Calculated properties

Cd2Hg3S3Se2 in Imm2, +2.4% biaxial strain in the (001) plane | r2SCAN | distance from Hg to its farthest first-shell neighbor: 2.671 angstrom | (001) out-of-plane strain: -3.773 %
orthorhombic HgSnSe in Cmme, +1% biaxial strain in the (001) plane | r2SCAN+rVV10 | distance from Hg to its farthest first-shell neighbor: 3.508 angstrom | (001) out-of-plane strain: -0.248 %
monoclinic ordered Cd0.5Hg0.25Zn0.25Se in Cm, -1.6% biaxial strain in the (001) plane | HSE06 | distance from Hg to its farthest first-shell neighbor: 2.649 angstrom | (001) out-of-plane strain: 1.842 %
monoclinic MgHg2S3 in Cc, +1.2% uniaxial strain along [010] | HSE06 | distance from Hg to its farthest first-shell neighbor: 2.567 angstrom | mean transverse strain ε_trans: -0.419 %
orthorhombic ordered Cd0.6Hg0.4S0.8Te0.2 in Imm2, -3% biaxial strain in the (100) plane | r2SCAN | distance from Hg to its farthest first-shell neighbor: 2.767 angstrom | (100) out-of-plane strain: 3.126 %
orthorhombic H2HgNCl in Pmma, +0.5% uniaxial strain along [010] | HSE06+D3 | distance from Hg to its farthest first-shell neighbor: 2.085 angstrom
Mn3HgTe4 in P1, +1.5% uniaxial strain along [010] | r2SCAN | distance from Hg to its farthest first-shell neighbor: 2.850 angstrom | mean transverse strain ε_trans: -0.478 %
orthorhombic BeHgZnS3 in Imm2, +0.75% biaxial strain in the (100) plane | r2SCAN | distance from Hg to its farthest first-shell neighbor: 2.548 angstrom | (100) out-of-plane strain: -0.581 %
ZnHgO2 in C2/c, -1.5% biaxial strain in the (001) plane | r2SCAN | distance from Hg to its farthest first-shell neighbor: 2.008 angstrom | (001) out-of-plane strain: 2.297 %
monoclinic ordered Hg0.25Zn0.75S in Cm, at 2 GPa | HSE06 | distance from Hg to its farthest first-shell neighbor: 2.507 angstrom | ΔV/V0: -2.676 %
Cd2MgHg2ZnS6 in Cm, -1% biaxial strain in the (001) plane | r2SCAN | distance from Hg to its farthest first-shell neighbor: 2.577 angstrom | (001) out-of-plane strain: 1.166 %
monoclinic Zn2HgAsI3 in Pm, +1.6% biaxial strain in the (010) plane | HSE06 | distance from Hg to its farthest first-shell neighbor: 2.510 angstrom | (010) out-of-plane strain: -0.452 %